With SG4, we obtain for AuGaS2 [R-3m, no. 166] an elastic stiffness coefficient c13 of 56.03 GPa, an elastic stiffness coefficient c33 of 331.8 GPa, an elastic stiffness coefficient c44 of 8.09 GPa and a Poisson's ratio (Hill) of 0.371.

With GGA-PBEsol, we obtain for SnMo3Se8 [R-3, no. 148] an elastic stiffness coefficient c13 of 66.01 GPa, an elastic stiffness coefficient c33 of 180.4 GPa, an elastic stiffness coefficient c44 of 60.99 GPa, a largest atomic spin magnetic moment of 0.650 Bohr magnetons, a Poisson's ratio (Hill) of 0.267 and a polycrystalline P-wave velocity of 4.882 km s⁻¹.